DFT (r2SCAN) run on FeMoB2 (Pnma, no. 62) finished: formation energy = -0.22 eV per atom
PBEsol+D3(BJ) run on Ag2GeSSe2 (Cmc21, no. 36) (remark: doubtful: it includes the strain energy of another functional's geometry) finished: formation energy = -0.10 eV per atom
N12 run on Fe4CoTl5 (P4/mmm) finished: formation energy = 0.60 eV per atom
MS-PBEl run on AuPd2Sr4 (R3m, no. 160), ordering with R3m symmetry, 75% of pairs unlike (remark: doubtful: it includes the strain energy of another functional's geometry) finished: formation energy = -0.47 eV per atom
optPBE-vdW run on AlGa2MgCa (I-4m2, no. 119) finished: formation energy = -0.39 eV per atom
DFT (r2SCAN) run on CdGa2GeAs4 (I-42m) finished: formation energy = -0.29 eV per atom
r2SCAN+rVV10 run on SbPbF7 (P-1, no. 2) finished: formation energy = -2.61 eV per atom
DFT (r2SCAN) run on AlGa3BAs5 (R3m, no. 160) finished: formation energy = -0.29 eV per atom
DFT (LDA) run on MoMn4Ti (F-43m, no. 216) (remark: doubtful: it includes the strain energy of another functional's geometry) finished: formation energy = -0.18 eV per atom
hybrid DFT (HSE06) run on Cd5Zn2Se7 (R3m) (remark: doubtful: it includes the strain energy of another functional's geometry) finished: formation energy = -0.77 eV per atom
r2SCAN+D3(BJ) run on Mo3PtS7Te (Pm) finished: formation energy = -0.68 eV per atom
DFT-PBEsol run on CoRu3Sc2 (R-3m, no. 166) finished: formation energy = -0.34 eV per atom
PET-OMat-S (machine-learned potential) run on IrCr9 (C2/m, no. 12) finished: formation energy = 0.01 eV per atom
r2SCAN+D3(BJ) run on Mo3NbS4Se4 (P-6m2, no. 187) finished: formation energy = -0.93 eV per atom
MS-B86bl run on Bi2S2Se (Immm) finished: formation energy = -0.22 eV per atom
DFT (r2SCAN) run on Mg2Pd2TeSeO12 (C2) finished: formation energy = -1.23 eV per atom
DFT (r2SCAN) run on RuZr3Hf3Sb2 (P-62m, no. 189) finished: formation energy = -0.65 eV per atom
DFT (LDA) run on Ge2Si7C (Imm2) (remark: doubtful: it includes the strain energy of another functional's geometry) finished: formation energy = 0.21 eV per atom
DFT (r2SCAN) run on ordered IrPdSb0.5As0.5 (P4mm, no. 99) finished: formation energy = -0.26 eV per atom
RPA@r2SCAN run on CsCl-type LaP finished: formation energy = -1.22 eV per atom; vs measured: LaP (NaCl type, Fm-3m): formation enthalpy = -72.2 kcal/mol
SevenNet-l3i5 (machine-learned potential) run on Ca2MgSi2O7 (P-421m) finished: formation energy = -2.97 eV per atom; vs measured: formation enthalpy = -3.3487 eV/atom (akermanite, 298 K)
DFT (r2SCAN) run on Pt7Co2 (P-31m, no. 162) (remark: doubtful: it includes the strain energy of another functional's geometry) finished: formation energy = -0.09 eV per atom
hybrid DFT (HSE06) run on Pt4Ti3 (I4/mmm, no. 139) finished: formation energy = -0.97 eV per atom
DFT (r2SCAN) run on Hf2WSi2C5 (R3m, no. 160) finished: formation energy = -0.03 eV per atom